Computed values

AsCaClMg3Se2 in Immm by DFT (PBEsol) -> CBM effective mass 0.32 m₀
TiSi4TaC6 in P3m1, -1.2% biaxial strain in the (10-10) plane by PET-OMAD-S (machine-learned potential) -> average volume per atom 11.2 Å³ per atom
Mo5Sn in Cmmm by HISS -> electronic density of states near the Fermi level (within about 0.2 eV) 0.735 states/eV per atom
CsF6Rb2Sb in R3 by r2SCAN meta-GGA -> static ε_r 8.1
Au3S4Ta in P-43m by DFT (PBEsol) -> hole eff. mass (directional harmonic avg.) 0.491 m₀, G_VRH 21.06 GPa, aggregate Young's modulus Y (VRH) 54.09 GPa, elastic stiffness constant C11 86.35 GPa, elastic stiffness constant C12 19.56 GPa
BiCd2InO6 in R3 by PBE0+SOC -> lowest optical-branch frequency at the BZ center (negative for an imaginary mode) 94.96 cm⁻¹
Nb2S6Ta in Cm by DFT-LDA -> E_f -1.34 eV per atom
Cu4ScTiZr6 in I4mm, biaxial ε_∥ = -2.4%, (001) plane by HSE06 hybrid DFT -> average volume per atom 18.5 Å³ per atom
Ca2N4SeSr6 in R3m, biaxial ε_∥ = +1.6%, (0001) plane by HSE06 hybrid DFT -> average volume per atom 27.3 Å³ per atom
ordered PbSe0.75Te0.25 in R-3m by PET-MAD-S 1.6 (machine-learned potential) -> E_f -0.64 eV per atom
ordered In0.5Al0.5As0.75Sb0.25 in Cm by DFT (PBEsol) (remark: without LO-TO splitting) -> highest Γ-point phonon frequency 345 cm⁻¹
Zn2PbSiN4 in Pm by PET-OMAD-S (machine-learned potential) -> G_VRH 54.90 GPa, aggregate Young's modulus Y (VRH) 144.5 GPa, ν_H 0.316, longitudinal sound velocity v_l (polycrystalline) 5.403 km s⁻¹, transverse elastic wave velocity in the polycrystal 2.801 km s⁻¹, Debye characteristic temperature from elastic data 402.0 K
VNi2Ag in P4/mmm by DFT (PBEsol) -> electronic density of states near the Fermi level (within about 0.2 eV) 0.962 states/eV per atom, Fermi-surface average of v_F 2.948 10⁵ m/s, G_VRH 60.32 GPa, aggregate Young's modulus Y (VRH) 163.1 GPa, elastic stiffness constant C11 282.8 GPa, elastic stiffness constant C12 110.8 GPa
ordered BeZn2STe0.5Se1.5 in C2 by r²SCAN+D3(BJ) -> ε_∞ (isotropic average) 6.148, direction-averaged n(0) 2.479
GeNaSb in P6_3mc, +2% (0001) biaxial strain, out-of-plane dimension fixed by r²SCAN+SOC -> strain energy 6.259 meV per atom, mean in-plane stress (negative in compression) 1.691 GPa
Ti4CuAl5 in P-6m2 by DFT (PBEsol) -> electron-phonon resistivity at 300 K 46.9 μΩ-cm
Sr4Mn4Sn3Ge in I4mm by HSE06 hybrid DFT (remark: not the ground state) -> electronic density of states near the Fermi level (within about 0.4 eV) 0.266 states/eV per atom, spin polarisation near the Fermi level -33.43 %, largest single-site spin moment (m_max) 4.579 μB
Ba2O6TaTl in Fm-3m, under uniaxial strain of +0.8% in the [001] direction by DFT (PBEsol) -> strain energy 0.514 meV per atom, uniaxial normal stress (compression negative) 1.379 GPa
GaGeNa in P6_3/mmc by r2SCAN meta-GGA -> average volume per atom 23.3 Å³ per atom
4H-germanium in P6_3/mmc, under uniaxial strain of -0.8% in the [11-20] direction by r²SCAN+D3(BJ) -> theoretical bandgap 0.32 eV
NiAs-type CuSn, biaxial ε_∥ = +2.4%, (10-10) plane by DFT (PBEsol) (remark: without LO-TO splitting) -> highest Γ-point phonon frequency 208 cm⁻¹
ordered In0.25Al0.75Sb0.5As0.5 in Cm, +1.6% (010) biaxial strain, out-of-plane dimension fixed by r2SCAN meta-GGA -> lowest optical-branch frequency at the BZ center (negative for an imaginary mode) 45.28 cm⁻¹
Zn2HfTiO6 in R3 by PBE0+SOC -> lowest optical-branch frequency at the BZ center (negative for an imaginary mode) 100.1 cm⁻¹
HgPb6Se3Te4 in R3m by DFT (PBEsol) (remark: doubtful: the gap is so narrow that the bands may be inverted) -> CBM effective mass 0.59 m₀